Computed values

According to DFT-r2SCAN, YScAlN3 [Imm2] (+3.6% biaxial strain in the (001) plane) has a unit-cell parameter a of 3.265 angstrom, a unit-cell edge length b of 4.827 angstrom, a cell length c of 9.365 angstrom, a ρ of 4.564 g/cm^3, an avg. NN distance r_NN of 2.194 angstrom and a minimum first-shell coordination distance d_min of Sc of 2.191 angstrom. At the LAK level, CoMgF4 [Cmmm] (remark: doubtful: it includes the strain energy of another functional's geometry) shows an E_form of -3.24 eV per atom. At the mBJ level, PZT 50/50 [P4/mmm] shows a calculated energy band gap of 2.30 eV. According to DFT-r2SCAN, HfCo2Si2 [I4/mmm] (uniaxial strain ∥ [001]: +2.4%, transverse dimensions constant) has a density of electronic states g(E) within roughly 0.2 eV on either side of the Fermi level of 0.412 states/eV per atom. At the DFT-r2SCAN level, RuCoNi2 [Cc] (-1.2% uniaxial strain along [100]) shows a magnetic moment per atom of 1.01 μB/atom. At the DFT (LDA) level, SnRb4S4 [P-43m] shows a G_VRH of 10.03 GPa, an E_VRH of 26.69 GPa, an elastic stiffness constant C11 of 47.04 GPa, an elastic stiffness constant C12 of 15.92 GPa and an elastic stiffness constant C44 of 7.41 GPa. At the DFT-PBEsol level, gold shows a density of electronic states g(E) within roughly 0.2 eV on either side of the Fermi level of 0.284 states/eV per atom, an average v_F of 13.36 10⁵ m/s, a G_VRH of 23.88 GPa, an E_VRH of 68.51 GPa, an elastic stiffness constant C11 of 192.8 GPa and an elastic stiffness constant C12 of 166.1 GPa. When Au (Fm-3m) is measured, the shear modulus is 27 GPa (fcc), the Young's modulus is 80 GPa (fcc, 293 K), the C11 is 192.3 GPa (single crystal, 300 K, adiabatic) and the C12 is 163.8 GPa (single crystal). At the DFT-PBE level, Ti3SeS2 [P-6m2] (-0.5% uniaxial strain along [0001]) shows a unit-cell parameter a of 3.322 angstrom, a cell length c of 9.799 angstrom, a ρ of 5.084 g/cm^3, an avg. NN distance r_NN of 2.500 angstrom, a minimum first-shell coordination distance d_min of S of 2.481 angstrom and a distance from S to its farthest first-shell neighbor of 2.493 angstrom.